SrCa₂PbSe₄ (P2/m)
functional: r2SCAN50+SOC
theoretical Eg: 4.59 eV

MgHfN₂ (I4₁/amd)
functional: SCAN+rVV10
theoretical Eg: 1.13 eV

SnGe3Se2Te2 (Cm)
functional: DFT (LDA)
remark: doubtful: the gap is so narrow that the bands may be crossed or inverted
theoretical Eg: 0.13 eV

Rb₄OBr₂ (I4/mmm)
functional: hybrid DFT (HSE06)
theoretical Eg: 1.73 eV

La₃In₂Ga (P-3m1), -1.5% uniaxial strain along [11-20]
functional: r2SCAN+D3(BJ)
theoretical Eg: 0.00 eV

Al₃B₂Sb₅ (R3m)
functional: hybrid DFT (HSE06)
theoretical Eg: 0.27 eV

Te3SeO8 (C2), at 8 GPa
functional: hybrid DFT (HSE06)
theoretical Eg: 4.32 eV

KCs2P (Fm-3m)
functional: DFT (LDA)
theoretical Eg: 0.27 eV